{"compound": "intermetallic ZrTiW", "space_group": "Imma", "method": "r2SCAN", "formation energy [eV per atom]": 0.0}
{"compound": "vanadium chromium carbide V2Cr2C3", "space_group": "C2/m", "method": "r2SCAN", "net spin moment [μB per atom]": 0.0}
{"compound": "platinum boride Pt3B", "space_group": "P6_322", "method": "r2SCAN", "average Bader charge of Pt [e]": -0.16, "average Bader charge of B [e]": 0.49}
{"compound": "YNiSi", "space_group": "Pnma", "method": "r2SCAN", "unscreened free-carrier plasma energy ħω_p [eV]": 3.47, "smallest eigenvalue of the unscreened plasma frequency tensor [eV]": 2.85, "lowest bulk plasmon energy [eV]": 15.90, "fraction of incident sunlight absorbed by an opaque specimen [%]": 51, "daylight transmittance of a 10 nm film [%]": 32, "hyperbolic bandwidth [eV]": 0.00}
{"compound": "intermetallic KAuIn3", "space_group": "I4mm", "method": "r2SCAN", "computed E_gap [eV]": 0.0}
{"compound": "LaZrAl4", "space_group": "F-43m", "method": "r2SCAN", "density of states at the Fermi energy [per eV per atom]": 0.32}
{"compound": "FeAm2SbO7", "space_group": "Imma", "method": "r²SCAN+U shifted to the HSE06 gap", "refractive index along the a axis at 589 nm": 2.49, "refractive index for 589 nm light polarised parallel to the b-axis": 2.37, "refractive index n in the crystallographic c direction at λ = 589 nm": 2.41}
{"compound": "mercury chromium selenide HgCr5Se8", "space_group": "C2/m", "method": "HSE06", "computed band gap in one spin channel [eV]": 2.28}
{"compound": "cesium sodium silver fluoride Cs2NaAg3F12", "space_group": "R-3", "method": "r²SCAN shifted to the HSE06 gap", "photon energy hν at the 1 per micron onset of direct absorption [eV]": 3.97, "computed E_onset − Eg [eV]": 0.11, "photon energy hν at the 10 per micron onset of direct absorption [eV]": 4.32, "α_dir(589 nm) [per μm]": 0.00, "ideal solar conversion efficiency of a 0.5 micron thick PV cell without phonon-assisted absorption [%]": 0.0}
{"compound": "gadolinium iron silicide GdFe2Si2", "space_group": "I4/mmm", "method": "r2SCAN", "Re εr at 633 nm wavelength": 2.5, "imaginary part of the relative permittivity at 633 nm": 16}
{"compound": "RbCuScSe3", "space_group": "Cmcm", "method": "r²SCAN+rVV10", "interband contribution to ε2 at 0.5 eV": 16, "interband contribution to ε2 at 0.75 eV": 10, "interband contribution to ε2 at 1 eV": 2.9, "interband contribution to ε2 at 1.25 eV": 2.2, "interband contribution to ε2 at 1.5 eV": 1.6, "interband contribution to ε2 at 2 eV": 1.2}
{"compound": "Sc5SiS5", "space_group": "C2/m", "method": "r2SCAN", "volume-normalized absorption cross section of a small nanosphere in water (400–700 nm) [μm²/μm³]": 13, "volume-normalized absorption cross section of a small nanosphere in water (700–1350 nm) [μm²/μm³]": 6.5}
{"compound": "ordered SnSe0.5S1.5", "space_group": "P-1", "method": "HSE06", "computed E_gap [eV]": 1.6}
{"compound": "ZrTiNb4", "space_group": "P2/m", "method": "r2SCAN", "shortest Nb–Nb bond length [Å]": 2.56, "shortest Zr–Nb bond length [Å]": 2.81, "shortest Ti–Nb bond length [Å]": 2.83}
{"compound": "intermetallic LaYAl2", "space_group": "Fm-3m", "method": "r2SCAN", "C11 [GPa]": 78.3, "C12 [GPa]": 47.1, "C44 [GPa]": 62.8}
{"compound": "potassium protactinium nitride KPaN2", "space_group": "R-3m", "method": "r2SCAN", "in-plane (ab) hole effective mass [m_0]": 0.85, "hole effective mass along c [m_0]": 3.5}
{"compound": "Sc2SbO", "space_group": "Pmmn", "method": "r2SCAN", "formation energy [eV per atom]": -2.2}
{"compound": "copper indium vanadium sulfide Cu2InVS4", "space_group": "Ama2", "method": "r²SCAN shifted to the HSE06 gap", "refractive index n (λ → ∞)": 2.73, "ε∞": 7.45, "RI at 589 nm": 3.31, "long-wavelength birefringence": 0.053, "birefringence Δn at 589 nm": 0.030, "photon energy hν at the 1 per micron onset of direct absorption [eV]": 2.15}
{"compound": "KEu(SO4)F", "space_group": "P-1", "method": "r²SCAN shifted to the HSE06 gap", "refractive index n (λ → ∞)": 1.59, "ε∞": 2.53, "RI at 589 nm": 1.61, "long-wavelength birefringence": 0.027, "birefringence Δn at 589 nm": 0.033, "Abbe number Vd": 40}
{"compound": "barium magnesium aluminum silicide BaMgAlSi2", "space_group": "I-4m2", "method": "r2SCAN", "plasma frequency ωp [eV]": 4.18, "r.m.s. Fermi speed [×10⁵ m/s]": 6.27, "figure of merit ρ0λ [×10⁻¹⁶ Ω m²]": 18.2, "ħω_p,min [eV]": 3.09, "maximum Drude plasma frequency [eV]": 5.78, "ρ0λ along the best axis [×10⁻¹⁶ Ω m²]": 9.92}
{"compound": "intermetallic VFe4Pt5", "space_group": "P4/mmm", "method": "r2SCAN", "remark": "metallic, and in good metals electrons carry most of the heat", "K/μ": 2.24, "longitudinal wave velocity [km s⁻¹]": 4.91, "sound velocity vT (shear mode) [km s⁻¹]": 2.60, "vm [km s⁻¹]": 2.90, "Debye temperature TD [K]": 359, "minimum lattice thermal conductivity [W/(m·K)]": 0.97}
{"compound": "intermetallic Li8Pb3", "space_group": "R-3m", "method": "r2SCAN", "N(EF) with SOC [per eV per atom]": 0.20}
{"compound": "barium titanium oxide BaTi8O16", "space_group": "P-1", "method": "r²SCAN+U", "mh* at 8° from [101] [m_0]": 23, "mh* at 8° from [10−1] [m_0]": 40}
{"compound": "rubidium silver mercury fluoride RbAg2Hg2F7", "space_group": "Immm", "method": "HSE06", "computed direct band gap [eV]": 2.34, "computed band gap in the presence of spin-orbit coupling [eV]": 1.44, "computed spin-orbit-corrected direct band-gap energy [eV]": 2.23}